Simulation summary

Formula, Space group, System, Method, Remark, Result
rubidium rhodium sulfide RbRhS₂, R3m, -, PBEsol, -, volume per atom 20.5 Å³/atom
Zn4HgSeTe4, I4mm, -, HSE06, -, E_form -0.30 eV atom⁻¹
FeIr6Cu, P4/mmm, -, PBEsol, -, electronic density of states near the Fermi level (within about 0.2 eV) 1.390 states/eV per atom; spin polarization ratio near the Fermi energy 19.15 %; maximum spin magnetic moment on a single atom 2.103 μ_B; orbital magnetic moment μ_L of the most magnetic species 0.113 μ_B; Voigt–Reuss–Hill shear modulus 163.7 GPa; E_Hill 396.6 GPa
orthorhombic-II HfO₂, -, -, r²SCAN, -, longest Hf–neighbour distance in the first coordination sphere 2.544 Å
tetragonal CHN, I4mm, external pressure of 4 GPa, PBEsol+D3(BJ), doubtful, directional harmonic mean hole mass ⟨1/m_h*⟩⁻¹ 2.102 mₑ
nickel tin bismuth antimonide NiSnBiSb, Pm, -, PBEsol, -, lattice constant a 7.182 Å; unit-cell parameter b 4.159 Å; c-axis lattice parameter 7.691 Å; crystal density 7.346 g cm⁻³; mean nearest-neighbor separation 2.566 Å; β (conventional cell) 90.21 deg
C₄F₆, R-3m, external pressure of 3 GPa, LDA, -, "calculated direct gap E_g,dir 5.893 eV"
PbMgS2, I-42d, -, PBEsol, -, directional harmonic mean hole mass ⟨1/m_h*⟩⁻¹ 0.764 mₑ